* CaLaN4 (space group C2, #5), keeping the SrLaN4 lattice: DFT (r2SCAN) mean NN distance 1.627 Å, average distance from the Ca site to its 10 nearest neighbors 2.718 Å
* BaWSe4 (space group I41/amd): DFT-PBEsol E_f -0.78 eV/atom
* CaCu2Sn2 (space group C2/m): DFT (LDA) θD^el 266.5 K
* Cu3S4Sr (space group Cmmm, #65): DFT (r2SCAN) mass density 3.838 g/cm³, mean NN distance 2.377 Å, lattice constant a 6.545 Å, lattice parameter b 12.87 Å, lattice parameter c 4.177 Å, average distance from S to its 3 nearest neighbors 2.273 Å
* Sr2Ca2Bi2S (space group I4/mmm), -4.5% uniaxial strain along [001]: evGW0@r²SCAN calculated minimum direct band gap 1.274 eV
* ordered Ga0.4Al0.6N (space group Imm2, #44): DFT-PBEsol bulk modulus B0 197 GPa
* BaMgSr2 (space group P4/mmm, #123): DFT-PBEsol (ρλ)_avg over directions 22.74 10⁻¹⁶ Ω m², product of resistivity and electron mean free path in the ab plane 20.93 10⁻¹⁶ Ω m², product of resistivity and electron mean free path along the c direction 27.49 10⁻¹⁶ Ω m², ν_VRH 0.246, polycrystalline longitudinal sound velocity 2.828 km s⁻¹, S-wave velocity of the polycrystalline material 1.642 km s⁻¹
* ordered Sn0.5Ge0.5 (space group F-43m, #216), biaxial ε∥ = +1.5%, (001) plane: DFT (LDA) density of states N(E) averaged over approximately EF ± 0.2 eV 0.054 states/eV per atom, energy relative to the unstrained structure 3.047 meV/atom, direction-averaged in-plane stress σip (positive for tension) 1.232 GPa
* ordered NbW0.5Mo0.5 (space group P4mm, #99): TM density of states N(E) averaged over approximately EF ± 0.2 eV 0.599 states/eV per atom, average vF 7.211 10⁵ m/s
* CdMg4O6Zn (space group P-3m1, #164), -1.6% uniaxial strain parallel to [0001]: PET-OMat-S (machine-learned potential) average κL at 300 K 7.497 W/m·K, basal-plane (⊥ c) lattice thermal conductivity at T = 300 K 8.190 W/m·K, c-axis lattice thermal conductivity at 300 K 6.110 W/m·K, lattice thermal conductivity (κxx + κyy + κzz)/3 at 300 K with one isotope per element 7.672 W/m·K
* CaO6Sc2Zr (space group R3, #146): HISS calculated Eg 7.04 eV
* cadmium zirconate (space group Pnma, #62): DFT-PBEsol θD^el 473.5 K